First-principles data

| compound | symmetry | case | method | remark | calculated band gap [eV] | lab value |
|---|---|---|---|---|---|---|
| AlAs2GaIn4P4 | Cm | - | revPBE | - | 0.45 | - |
| GaAl2PAs2 | P3m1 | (11-20) surface, 4.0 Å film | HSE06@PBE | - | 2.61 | - |
| Fe2CoNi | Pmmm | - | DFT-LDA | - | 0.00 | - |
| AlBN2 | Cm | (010) surface, 6.8 Å film | HSE06@PBE | - | 3.08 | - |
| orthorhombic GeS | - | - | HSE | - | 1.64 | band gap 1.8 eV (300 K) |
| NbTe4W | Pmn21 | sheet, 1 layer | DFT-LDA | - | 0.00 | - |
| schiavinatoite (BNbO4) | - | (110) surface, 8.9 Å film | HSE06@PBE | - | 4.69 | - |
| Cu3LaPt2 | P6/mmm | - | GGA-PBEsol | - | 0.00 | - |
| Ga2PN | P-4m2 | - | HSEsol | - | 0.24 | - |
| BiCl4Na | C2/m | - | HSEsol | - | 3.53 | - |
| CaCl2-type CaBr2 | Pnnm | - | GGA-PBEsol | - | 4.50 | - |
| Li2SeS | P63mc | - | r2SCAN+rVV10 | - | 0.78 | - |
| RuSeTe | Pmn21 | (100) surface, 5.9 Å film | r²SCAN | - | 0.00 | - |
| orthorhombic LaO4Ta | - | - | r²SCAN | - | 3.89 | - |
| AsB2Sb | P3m1 | (11-20) surface, 5.3 Å film | HSEsol | doubtful: the step to a band edge, which was taken from another method's bands, may not hold here | 0.44 | - |
| BP | P63/mmc | sheet, 2 layers | HSE | doubtful: the k-points may have missed a band edge, or a crossing of bands | 0.84 | bulk BP (adamantine, F-43m): band gap 2.0 eV (300 K) |
| HfNTi | Cmmm | - | r2SCAN+rVV10 | - | 0.00 | - |
| GeSb2SeTe3 | R3m | sheet, 1 layer | HSE | - | 0.45 | - |
| perovskite NaSbO3 | Pnma | - | GGA-PBEsol | - | 1.43 | NaSbO3 (ilmenite, R-3): band gap 3.6 eV |
| Si5Ge3 | P-43m | - | DFT-LDA | - | 0.51 | - |
| NbO4Y | P2/c | (001) surface, 10.5 Å film | HSE06@PBE | - | 5.56 | bulk NbO4Y (C2/c): optical gap 4.3 eV (luminescence excitation spectrum) |
| GeSi5 | Imm2 | (100) surface, 7.8 Å film, hydrogen-capped | GGA-PBE | - | 1.21 | - |
| Al2BiGa5O12 | R3 | - | PBE0@PBE | - | 4.09 | - |
| Ge2NiPd | P21/m | - | BLYP | - | 0.00 | - |